Q: What does r2SCAN give for AlCCrMn (space group P-3m1)?
A: The R(450 nm) is 44 %, the R(550 nm) is 49 %, the R(633 nm) is 49 % and the R(650 nm) is 48 %.

Task: estimate the r²SCAN+rVV10 result for LaPd3Bi3 (space group P63/m).
Answer: R(450 nm) 46 %, R(550 nm) 46 %, R(633 nm) 53 % and R(650 nm) 53 %

Task: estimate the r²SCAN+rVV10 result for AuBiCaSe3 (space group P2_1/m).
Answer: R(450 nm) 44 %, R(550 nm) 40 %, R(633 nm) 36 % and R(650 nm) 36 %

Q: What does r2SCAN give for CrMo4W (space group P4/mmm)?
A: The R(450 nm) is 58 %, the R(550 nm) is 59 %, the R(633 nm) is 58 % and the R(650 nm) is 59 %.

Task: estimate the r2SCAN result for Ti8Ge2C3N3 (space group P-3m1).
Answer: R(450 nm) 47 %, R(550 nm) 57 %, R(633 nm) 63 % and R(650 nm) 62 %

Task: estimate the r2SCAN result for CrGeIrMn (space group F-43m).
Answer: R(450 nm) 47 %, R(550 nm) 46 %, R(633 nm) 47 % and R(650 nm) 48 %

Q: What does r2SCAN give for B2CoHf2 (space group P4/mbm)?
A: The R(450 nm) is 47 %, the R(550 nm) is 44 %, the R(633 nm) is 44 % and the R(650 nm) is 44 %.

Task: estimate the r2SCAN result for La2AgSi3 (space group Imm2).
Answer: R(450 nm) 46 %, R(550 nm) 46 %, R(633 nm) 50 % and R(650 nm) 50 %

Task: estimate the r2SCAN result for SbTi2 (space group Pnma).
Answer: R(450 nm) 47 %, R(550 nm) 51 %, R(633 nm) 52 % and R(650 nm) 52 %

Q: What does r2SCAN give for CoMnRhZn (space group F-43m)?
A: The R(450 nm) is 54 %, the R(550 nm) is 56 %, the R(633 nm) is 58 % and the R(650 nm) is 58 %.

Q: What does r2SCAN give for WCo3 (space group Pm-3m)?
A: The R(450 nm) is 67 %, the R(550 nm) is 68 %, the R(633 nm) is 70 % and the R(650 nm) is 69 %.

Q: What does r2SCAN give for FePd (space group P4/nmm)?
A: The R(450 nm) is 59 %, the R(550 nm) is 59 %, the R(633 nm) is 61 % and the R(650 nm) is 62 %.

Q: What does r2SCAN give for BCNiSc (space group P4/nmm)?
A: The R(450 nm) is 46 %, the R(550 nm) is 48 %, the R(633 nm) is 49 % and the R(650 nm) is 49 %.

Task: estimate the r2SCAN result for AlCa2Ge3Ir4 (space group P-4m2).
Answer: R(450 nm) 52 %, R(550 nm) 50 %, R(633 nm) 56 % and R(650 nm) 56 %

Q: What does r2SCAN give for Ni2SbY6 (space group Immm)?
A: The R(450 nm) is 48 %, the R(550 nm) is 47 %, the R(633 nm) is 50 % and the R(650 nm) is 51 %.

Q: What does r2SCAN give for CSc3Si (space group Cmcm)?
A: The R(450 nm) is 44 %, the R(550 nm) is 42 %, the R(633 nm) is 48 % and the R(650 nm) is 49 %.